cubic Rb3TaS4 (space group I-43m)
functional: PBE
magnetic moment: 0.00 μ_B/atom

monoclinic CoU2O6 (space group C2/c)
functional: r2SCAN+U
remark: the magnetic order is undecided
magnetic moment: 0.56 μ_B/atom

orthorhombic iron tetraphosphide (FeP4) (space group C2221)
functional: PBE
magnetic moment: 0.00 μ_B/atom

cubic Eu2CoGa6 (space group Fm-3m)
functional: PBE
magnetic moment: 0.00 μ_B/atom

tetragonal lutetium tantalate (LuTaO4) (space group I41/a)
functional: r2SCAN+rVV10
magnetic moment: 0.00 μ_B/atom

KCdSb (space group P4/nmm)
functional: PBE
magnetic moment: 0.00 μ_B/atom

orthorhombic NiFeOF3 (space group Pmmm)
functional: r2SCAN+U
magnetic moment: 0.00 μ_B/atom

cubic Cs2NaPbF6 (space group Fm-3m)
functional: r2SCAN
magnetic moment: 0.00 μ_B/atom

triclinic HBr2 (space group P-1)
functional: r2SCAN+rVV10
magnetic moment: 0.00 μ_B/atom

CrCoB2 (space group Pnma)
functional: PBE
magnetic moment: 0.00 μ_B/atom

cubic YNi4In (space group F-43m)
functional: PBE
magnetic moment: 0.00 μ_B/atom

orthorhombic CaLu2O4 (space group Pnma)
functional: r2SCAN
magnetic moment: 0.00 μ_B/atom

rhombohedral Na3CuC4 (space group R32)
functional: r2SCAN
magnetic moment: 0.00 μ_B/atom

tetragonal MnTiO4 (space group I41md)
functional: PBE
magnetic moment: 0.00 μ_B/atom

olivine magnesium manganese silicate
functional: r2SCAN+U
magnetic moment: 0.00 μ_B/atom

monoclinic SbAs2S3I3 (space group P21)
functional: r2SCAN+D4
magnetic moment: 0.00 μ_B/atom

1T-niobium diselenide (space group P-3m1)
functional: vdW-DF-cx
magnetic moment: 0.00 μ_B/atom

ThMn12-type YFe12
functional: r2SCAN
magnetic moment: 2.34 μ_B/atom

Ba4Sb2IBr (space group R-3m)
functional: r2SCAN+rVV10
magnetic moment: 0.00 μ_B/atom

tetragonal Zr2Tl3Ge2Te2 (space group I4/mmm)
functional: r2SCAN
magnetic moment: 0.00 μ_B/atom

tetragonal ScTa4WPt2 (space group P-4m2)
functional: PBE
magnetic moment: 0.00 μ_B/atom

tetragonal Na2MnKrI4 (space group I-42m)
functional: r2SCAN
magnetic moment: 0.62 μ_B/atom

tetragonal RaSrSnO4 (space group P4/nmm)
functional: r2SCAN
magnetic moment: 0.00 μ_B/atom

triclinic NaFePO5 (space group P1)
functional: HSE06
magnetic moment: 0.00 μ_B/atom